DFT (PBEsol) predicts that Mo2NiRh (Pmm2) has a formation energy from the elements of -0.1 eV/atom.
DFT-LDA gives Sc₃Pd₂Ni (P4/mmm, no. 123) (uniaxially strained by -3% along [110]) an average DOS within approximately ±0.2 eV of the Fermi level of 0.646 states/eV per atom and a uniaxial stress σ (positive in tension) of -3.888 GPa.
r2SCAN meta-GGA gives CaHfO3 (R-3) a lowest ω_opt(Γ) (< 0 if imaginary) of 124.1 cm^-1, a directionally averaged lattice thermal conductivity κL at 300 K of 9.965 W m⁻¹ K⁻¹, a κL perpendicular to c at 300 K of 11.03 W m⁻¹ K⁻¹, a c-axis κ_lat at 300 K of 7.841 W m⁻¹ K⁻¹ and a mean phonon thermal conductivity κph at 300 K, excluding phonon-isotope scattering of 10.02 W m⁻¹ K⁻¹.
r2SCAN meta-GGA predicts that Cs₂KInCl₆ (R3̄, no. 148) has a formation energy from the elements of -2.0 eV/atom.
DFT (PBEsol) predicts that Mg3Cd2HgTe6 (P3m1) has an elastic stiffness constant C13 of 26.56 GPa, an elastic stiffness constant C33 of 63.02 GPa, an elastic stiffness constant C44 of 10.34 GPa, a polycrystalline Poisson's ratio ν (Hill average) of 0.357, a vL (polycrystal) of 3.268 km/s and a polycrystalline shear wave velocity of 1.542 km/s.
PET-MAD-S 1.6 (machine-learned potential) predicts that Ga4SnAs2Se (I-42m) has a mean atomic volume of 25 A^3/atom.
HSE06 hybrid DFT predicts that Ir₂CuNi (I4̄m2, no. 119) has a mean atomic volume of 13 A^3/atom.
r2SCAN meta-GGA gives delta-AuSn (uniaxially strained by +1% along [0001]) a unit cell dimension a of 4.346 Å, a unit-cell parameter c of 5.637 Å, a mass per unit volume of 11.37 g/cm³, a nearest-neighbor distance averaged over all atoms of 2.848 Å, a shortest Au–neighbor distance in the first coordination shell of 2.819 Å and a d_max from Au to its first coordination shell of 2.878 Å. In experiments on unstrained AuSn (NiAs type, P63/mmc), a = 4.31, c = 5.51 Å. In experiments on unstrained AuSn (δ, NiAs type, P63/mmc), the density is 11.74 g/cm³.
HSE06 hybrid DFT gives Ag₃SbTe₄ (I4̄2m, no. 121) a mean atomic volume of 33 A^3/atom.
PBEsol+DMFT predicts that NaRhTe2 (R-3m) has a maximum long-time d-shell magnetic moment in the paramagnetic phase of 0.024 Bohr magnetons and a maximum equal-time d-shell moment of 1.127 Bohr magnetons.
r2SCAN meta-GGA gives Ti₃Ta₂NbFe₃Ru₃ (Cmm2, no. 35) (remark: without LO-TO splitting) a highest optical phonon frequency at Γ of 317 cm^-1.
DFT (PBEsol) gives Co₂RhNi₃Mg₆ (Immm, no. 71) a mean atomic volume of 14 A^3/atom.
DFT (PBEsol) predicts that B₄AsP₃ (Cm, no. 8) has a direction-averaged hole mass mh (harmonic mean) of 0.350 m_0, a shear modulus (VRH average) of 154.2 GPa, a VRH-averaged elastic modulus E of 351.3 GPa, a maximum zone-centre vibrational frequency of the computational cell of 785.0 cm^-1, a ΔH_mix relative to BP (P63mc) and BAs (P63mc) of 12.25 meV atom⁻¹ and a polycrystalline Poisson's ratio ν (Hill average) of 0.140.
DFT-LDA predicts that VFeCoSn (F-43m) has a mean atomic volume of 13 A^3/atom.
mBEEF gives Sc₆SiGeC₂ (Fm3̄m, no. 225) a calculated energy gap of 0.0 eV.
r2SCAN meta-GGA gives BaCaCu (I4mm) a ρph(300 K) in the ab plane of 41.07 μΩ cm, a phonon-limited resistivity along the c axis at 300 K of 41.08 μΩ cm, a λep of 0.459 and an electronic mean free path at T = 300 K of 5.022 nm.
MACE-MPA-0+D3(BJ) (machine-learned potential) predicts that La2C2SO (Cm) has a mean atomic volume of 20 A^3/atom.
WC gives GaPS₂Se₂ (C2, no. 5) a direction-averaged hole mass mh (harmonic mean) of 0.602 m_0.
HSE06 hybrid DFT gives In₄AlAs₃Sb₂ (Imm2, no. 44) a calculated energy gap of 0.4 eV.
WC predicts that GdIr2Ga2 (I4/mmm) has an average DOS within approximately ±0.2 eV of the Fermi level of 0.532 states/eV per atom, a spin polarisation in the vicinity of the Fermi level of -13.50 % and a highest spin magnetic moment among all atomic sites of 6.966 Bohr magnetons.
AM05 gives Nb₂Cr₃Mo (R3̄m, no. 166) ((0001) plane strained biaxially by +1%) an average DOS within approximately ±0.2 eV of the Fermi level of 1.240 states/eV per atom.
r2SCAN meta-GGA gives Li4CuNBrCl (Imm2) (-1% biaxial strain in the (010) plane) a d_max from Li to its first coordination shell of 1.991 Å and an εzz (z normal to the (010) plane) of 0.657 %.
r2SCAN meta-GGA gives Rh₂Ru (Immm, no. 71) (constrained to the Rh₂Ni lattice) a nearest-neighbor distance averaged over all atoms of 2.591 Å and an average Ru-site bond length (12 nearest neighbors) of 2.620 Å.
DD-r2SCANH gives BaSO₃ (P2₁/m, no. 11) a calculated minimum direct band gap of 7.509 eV.